Simulation summary

[r2SCAN+rVV10] M-type TaLuO₄, Te substituting for Ta (Te_Ta), 1 of 4 replaced: theoretical largest eigenvalue gap in the neighborhood of the Fermi level = 1.896 eV, theoretical energy gap between occupied and unoccupied states = 0.566 eV
[r2SCAN0] trigonal Ga₂InPAs₂ in P3m1, C substituting for P (C_P) (site 2 of 2), 1 of 8 replaced: theoretical largest eigenvalue gap in the neighborhood of the Fermi level = 1.164 eV, theoretical energy gap between occupied and unoccupied states = 0.000 eV
[B3LYP] monoclinic Zn₇S₂Se₅ in Cm: theoretical largest eigenvalue gap in the neighborhood of the Fermi level = 2.789 eV, theoretical energy gap between occupied and unoccupied states = 2.789 eV
[HSE12s] MgCdZnSe3 in P3m1, P substituting for Se (next to 1 Cd and 3 Mg), 1 in 12 (remark: doubtful: a missing or small moment may come from starting with too little spin, or none): theoretical largest eigenvalue gap in the neighborhood of the Fermi level = 2.119 eV, total spin moment per cell = 0.000 μ_B, highest spin moment of any atom = 0.000 μ_B
[DFT-LDA] CaB2S4 in Cc: theoretical largest eigenvalue gap in the neighborhood of the Fermi level = 2.414 eV, theoretical energy gap between occupied and unoccupied states = 2.414 eV
[HLE17] CsCdCl2Br in P4/mmm, neutral Cs vacancy, 40-atom cell: theoretical largest eigenvalue gap in the neighborhood of the Fermi level = 2.372 eV, theoretical energy gap between occupied and unoccupied states = 0.000 eV
[PBE0-1/3] monoclinic AgNCO in P2₁/m, Se substituting for C (Se_C), 1 of 8 replaced (remark: doubtful): theoretical largest eigenvalue gap in the neighborhood of the Fermi level = 3.456 eV
[HSE] orthorhombic HgCd₂MgTe₄ in Amm2, neutral missing Te atom (v_Te) (next to 2 Cd and 2 Hg), 32-atom simulation cell: theoretical largest eigenvalue gap in the neighborhood of the Fermi level = 1.800 eV, theoretical energy gap between occupied and unoccupied states = 1.800 eV
[B1WC] tetragonal SiS₂, Pd substituting for Si (Pd_Si), 1 of 8 replaced: theoretical largest eigenvalue gap in the neighborhood of the Fermi level = 1.999 eV, theoretical energy gap between occupied and unoccupied states = 1.133 eV, total spin moment per cell = 2 μ_B, highest spin moment of any atom = 0.575 μ_B
[r²SCAN] monoclinic ZnY₂O₄ in C2/m, Cd substituting for Zn (Cd_Zn), 1 of 4 replaced: theoretical largest eigenvalue gap in the neighborhood of the Fermi level = 3.129 eV, theoretical energy gap between occupied and unoccupied states = 3.129 eV
[HSEsol] Ag2CdSnSSe3 in Cm: theoretical largest eigenvalue gap in the neighborhood of the Fermi level = 0.695 eV, theoretical energy gap between occupied and unoccupied states = 0.695 eV
[GAM] triclinic CaGe₂O₅ in P1̄: theoretical largest eigenvalue gap in the neighborhood of the Fermi level = 2.933 eV, theoretical energy gap between occupied and unoccupied states = 2.933 eV
[MVS] monoclinic ZnCdMg₂O₄ in Pm, neutral missing O atom (v_O) (site 6 of 8), 64-atom simulation cell: theoretical largest eigenvalue gap in the neighborhood of the Fermi level = 1.512 eV, theoretical energy gap between occupied and unoccupied states = 1.512 eV
[HSE] ferroelectric TaLiO₃, As substituting for Ta (As_Ta), 1 of 8 replaced: theoretical largest eigenvalue gap in the neighborhood of the Fermi level = 4.451 eV, theoretical energy gap between occupied and unoccupied states = 4.451 eV [measured: undoped TaLiO3 (R3c): band gap 4.7 eV]
[r2SCANh] TiGe3O8 in P2/m, neutral Ge vacancy (site 2 of 2), 48-atom cell: theoretical largest eigenvalue gap in the neighborhood of the Fermi level = 1.692 eV, theoretical energy gap between occupied and unoccupied states = 1.692 eV, total spin moment per cell = 4 μ_B, highest spin moment of any atom = 0.780 μ_B
[HSE] rhombohedral WSn₃Cd₃O₁₂ in R3, neutral Cd-on-Sn antisite (Cd_Sn), 38-atom simulation cell (remark: doubtful: a hybrid seldom loses a moment, so this one has probably kept a false state from its start): theoretical largest eigenvalue gap in the neighborhood of the Fermi level = 1.532 eV, theoretical energy gap between occupied and unoccupied states = 0.236 eV, total spin moment per cell = 0.000 μ_B, highest spin moment of any atom = 0.442 μ_B